First-principles data

Q: What does evGW0@r²SCAN give for In₂Sc₂P₃F₃ in C2 (+1.5% uniaxial deformation along [010])?
A: The calculated Eg (direct) is 1.710 eV.